| Crystal | Case | Theory | Remark | Enthalpy at 298 K relative to the separated reactants [kJ/mol] |
|---|---|---|---|---|
| the reactant complex of the gas-phase protolysis In(CH3)3 + HCOOH → In(HCOO)(CH3)2 + CH4 | singlet | ωB97M-V//ωB97X-D3(BJ) | not checked against measurements | -49.2 |
| the reactant complex of the gas-phase insertion SiHCl3 + SiH2 → SiH2ClSiHCl2 | singlet | PW6B95-D3(BJ)//ωB97X-D3(BJ) | not checked against measurements | -36.4 |
| complex of Al(C₂H₅)(CH₃)Cl with Zn(C₂H₅)(CH₃) formed when Al(CH₃)₂Cl and Zn(C₂H₅)₂ exchange ligands in the gas phase | singlet | PW6B95-D3(BJ)//ωB97X-D3(BJ) | not checked against measurements | -65.0 |
| reactant complex of the gas-phase abstraction Ru(CH2CHCHCH2)(PhEt) + OH → Ru(cyclo[C(CHCH3)CHCHCHCHCH])(CH2CHCHCH2) + H2O | doublet; PhEt: ethylbenzene | r2SCAN-D4//ωB97X-D3(BJ) (ωB97X-V for some structures) | not checked against measurements | -151.5 |
| reactant complex of the gas-phase ligand exchange Ni(acac)2 + BH3 → NiH(acac) + BH2OC(CH3)(CHC(CH3)(O)) | triplet; acac: acetylacetonate | PBE0-D3(BJ)//ωB97X-D3(BJ) | not checked against measurements; a ground state's spin is unsure | -103.9 |
| the reactant complex of the gas-phase ligand exchange TaF5 + Zn(C2H5)2 → Ta(C2H5)F4 + Zn(C2H5)F | singlet | PW6B95-D3(BJ)//ωB97X-D3(BJ) | not checked against measurements | -28.9 |
| pre-reactive complex for gas-phase ligand exchange between In(CH₃)₃ and SiH₃N(CH₃)₂ to give In(N(CH₃)₂)(CH₃)₂ and SiH₃CH₃ | singlet | ωB97M-V//ωB97X-D3(BJ) | not checked against measurements | -63.0 |
| prereaction complex for the ligand exchange MoCl₅(g) + Al(CH₃)₃(g) → Mo(CH₃)Cl₄(g) + Al(CH₃)₂Cl(g) | doublet | PBE0-D3(BJ)//ωB97X-D3(BJ) | not checked against measurements | -37.4 |
| the reactant complex of the gas-phase reaction Ru(cyclo[CHCHCHCHN])(EtCp) + SiF(OSiH3)3 → Ru(EtCp)F + Si(OSiH3)3(cyclo[NCHCHCHCH]) | singlet; second reactant: a molecular model of a fluoride; surface modeled: silica | r2SCAN-D4//ωB97X-D3(BJ) | not checked against measurements | -35.3 |
| the reactant complex of the gas-phase ligand exchange NbF5 + SiH2Cl2 → NbClF4 + SiH2ClF | singlet | PW6B95-D3(BJ)//ωB97X-D3(BJ) | not checked against measurements | -24.5 |
| the reactant complex of the gas-phase addition MoO2Cl2 + NH3 → MoO(NH2)(OH)Cl2 | singlet | ωB97M-V//ωB97X-D3(BJ) | not checked against measurements | -68.2 |
| gas-phase complex formed between Al(CH₃)₃ and (CH₃)₃CNH₂ before protolysis releases CH₄ and leaves Al((CH₃)₃CNH)(CH₃)₂ | singlet | ωB97M-V//ωB97X-D3(BJ) | not checked against measurements | -109.2 |